At the HSE06 on r²SCAN geometries level, an H atom (of a hydroxyl; nearest O at 0.986 and 1.78 Å; its O has Zn at 2.04 Å (which has 4 O), In at 2.29 Å (6 O), In at 2.45 Å (6 O)) at interstitial H (charge -1; as a hydroxyl; nearest metals Zn at 2.4 Å, Ga at 2.7 Å, In at 2.8 Å, In at 2.9 Å and Zn at 3.3 Å) in glassy InGaZnO4 (remark: such values missed their lab check, which had only other elements; a learned potential made the glass; metals trap two of the electrons, and in HSE06 such forms are almost never as stable as charge +1; includes a lasting rearrangement of the glass) shows a ²H quadrupolar coupling constant (C_Q) of 0.231 MHz and an EFG asymmetry parameter η of 0.03.